Compound & Space group & Functional & Result \\
\hline
CaAu6Al4 & P-6m2, hexagonal & DFT (r2SCAN) & unscreened plasma energy of the conduction electrons 5.56 eV; lowest bare plasma energy over all polarisations 5.32 eV; lowest plasmon frequency 10.77 eV; −Re(ε)/Im(ε) at a wavelength of 633 nm 0.72; solar absorptance of an opaque sample 28 %; visible light transmittance of a 10 nm film 25 % \\
Cs3B6H12Se4Br & P63mc & DFT (r2SCAN) & Br 4p PDOS per atom integrated over occupied states 5.8; barycentre of the filled part of the Br 4p band referenced to the valence band edge E_v -0.63 eV \\
Y2Al2Ge & Cmcm & DFT (r2SCAN) & wavelength of the dip in R(λ) 670 nm; reflectance at the dip 44 % \\
YFeIrO6 & P-31c, trigonal & r2SCAN+U & bulk modulus 170 GPa \\